Simulation summary

According to TASK, Zn<sub>2</sub>HgSTe<sub>2</sub> in Imm2, No. 44 has a hole effective mass (harmonic mean over directions) of 0.263 m_0. At the DFT-PBEsol level, Sr4BeCdP2As2 in Pm, #6 shows a hole effective mass (harmonic mean over directions) of 0.162 m_0, a G<sub>Hill</sub> of 17.72 GPa, a Hill-averaged Young's modulus of 45.84 GPa, a VRH Poisson's ratio of 0.294 and a longitudinal sound velocity v<sub>l</sub> (polycrystalline) of 3.799 km s⁻¹. According to DFT (r2SCAN), Zn5SSe2Te2 in R3m has a hole effective mass (harmonic mean over directions) of 0.275 m_0. At the r2SCAN+rVV10 level, ordered AlSiTe<sub>0.75</sub>S<sub>0.25</sub> in Pm, No. 6 shows a hole effective mass (harmonic mean over directions) of 0.451 m_0, a maximum zone-centre phonon frequency ω<sub>max</sub> of the modelled cell of 491.6 1/cm and a ΔE<sub>mix</sub> vs. R-3m AlSiTe and R-3m AlSiS of 11.21 meV atom⁻¹.